Simulation summary

| formula | space group | method | result |
|---|---|---|---|
| rhombohedral GeSb2Te4 | - | r2SCAN+rVV10 | mh (∥ ab) 0.072 m_e; mh* (∥ c) 0.64 m_e |
| CuSe3O9 | Cc | r2SCAN | mh* (∥ c) 6.2 m_e; hole effective mass along the b axis 24 m_e |
| Cs3Ba2NpO6 | #12 | r2SCAN | hole effective mass along [101] 12 m_e; effective hole mass 4° away from the [10−1] direction 34 m_e |
| Y4Ga2O9 | #14 | r2SCAN | mh at 4° to the (100) plane normal 0.90 m_e; effective mass of holes at 4° to the c-axis 2.9 m_e; hole effective mass along the b axis 14 m_e |
| MnGeF6 | P21/c | r2SCAN+U | hole effective mass along the b axis 2.4 m_e; effective mass of holes in the a direction 4.0 m_e |
| BaSn2BrF5 | #129 | r2SCAN | mh (∥ ab) 0.70 m_e; mh* (∥ c) 32 m_e |
| Ca2EuRuO6 | #7 | r2SCAN | effective mass of holes at 17° to the ab-plane normal 5.6 m_e; hole mass 17° off the a-axis 6.1 m_e; hole effective mass along the b axis 26 m_e |
| SrZrN2 | #122 | r2SCAN | mh (∥ ab) 1.0 m_e; mh* (∥ c) 4.1 m_e |
| Cs2ZrCl8 | #12 | r2SCAN+rVV10 | hole effective mass along the b axis 1.6 m_e; mh at 13° to the (100) plane normal 4.7 m_e; effective mass of holes at 13° to the c-axis 16 m_e |
| KGdMnS3 | Cmcm | r2SCAN+rVV10 | hole effective mass along the b axis 2.1 m_e; effective mass of holes in the a direction 4.1 m_e; mh* (∥ c) 4.2 m_e |
| C5H10N2O2 | P21/c | r2SCAN+rVV10 | effective mass of holes at 6° to the ab-plane normal 1.9 m_e; hole effective mass along the b axis 13 m_e; hole mass 6° off the a-axis 31 m_e |
| Np2O5 | #15 | r2SCAN | mh* (∥ c) 5.2 m_e; hole effective mass along the b axis 6.6 m_e |
| Rb2PdRh2S4 | #69 | r2SCAN | effective mass of holes in the a direction 1.3 m_e; hole effective mass along the b axis 1.9 m_e |
| SmYS2Cl2 | #25 | r2SCAN+rVV10 | hole effective mass along the b axis 0.21 m_e; effective mass of holes in the a direction 1.2 m_e |
| BaHg2O2Cl2 | #127 | r2SCAN | mh (∥ ab) 1.6 m_e; mh* (∥ c) 0.72 m_e |
| TlMgInBr6 | #149 | r2SCAN+rVV10 | mh (∥ ab) 1.3 m_e; mh* (∥ c) 0.52 m_e |